DD-r2SCANH predicts that carbon dioxide (space group Pbcn) has a theoretical E_g^dir of 12.04 eV. TPSS predicts that LaAlTa₂O₈ (space group I-4) has a theoretical E_g^dir of 3.406 eV. LDA gives LaBiIn2O6 (space group Pmn21) (+1% biaxial strain in the (010) plane) a theoretical E_g^dir of 2.720 eV. GW (G0W0@HSE06) predicts that barium lithium orthosilicate (space group I-42m) (+2% biaxial strain in the (100) plane, other dimensions held) has a theoretical E_g^dir of 7.387 eV and a median photon energy hν for optical transitions of 13.67 eV. HSE06 gives pyrite-type zinc dioxide (+1% uniaxial strain along [110]) a theoretical E_g^dir of 4.508 eV and a median photon energy hν for optical transitions of 11.91 eV. vdW-DF gives C₈H₂₆Al₂N₄ (space group P-1) a theoretical E_g^dir of 4.038 eV. vdW-DF2 gives Sr₃MoO₆ (space group P2₁/c) a theoretical E_g^dir of 2.436 eV. B3PW91 predicts that La3LuSc2O9 (space group P3m1) (-1% biaxial strain in the (0001) plane) has a theoretical E_g^dir of 4.806 eV. HSE06 predicts that WAlO4 (space group C2/m) (+3% biaxial strain in the (100) plane) has a theoretical E_g^dir of 2.329 eV, a strain energy E_s of 23.39 meV/atom and an average in-plane stress (tensile positive) of 12.68 GPa. HSE06 gives CsCuZnSe₂ (space group Cmme) a theoretical E_g^dir of 3.215 eV and a directional harmonic mean hole mass ⟨1/m_h*⟩⁻¹ of 0.952 m_e. HSE06 gives Mg₈SeTe₇ (space group Fmm2) (-1.5% biaxial strain in the (100) plane) a theoretical E_g^dir of 3.155 eV, a directional harmonic mean hole mass ⟨1/m_h*⟩⁻¹ of 0.470 m_e, a strain energy E_s of 2.930 meV/atom and an average in-plane stress (tensile positive) of -0.946 GPa. HSE06+D3(BJ) gives C₇H₁₀O₅ (space group P2₁) (at 0.5 GPa) a theoretical E_g^dir of 6.363 eV. In experiments on unstrained In2S3 (β, I41/amd), the smallest direct gap is 2.03 eV (300 K, optical). HSE06 predicts that indium sulphide (space group Cc) (-4.5% uniaxial strain along [010]) has a theoretical E_g^dir of 2.749 eV, a directional harmonic mean hole mass ⟨1/m_h*⟩⁻¹ of 1.180 m_e, a strain energy E_s of 3.767 meV/atom and an applied uniaxial stress (σ > 0 for tension) of -0.927 GPa. HISS gives borazine (BNH₂) (at 2 GPa) a theoretical E_g^dir of 7.158 eV and a directional harmonic mean hole mass ⟨1/m_h*⟩⁻¹ of 5.792 m_e. PBEsol gives LiSb3O4Br2 (space group Amm2) (on the lattice of LiSb3O4Cl2) a theoretical E_g^dir of 2.466 eV. GW (G0W0@r2SCAN) gives HfZrSi4C6 (space group Cm) (-1% biaxial strain in the (001) plane) a theoretical E_g^dir of 1.005 eV.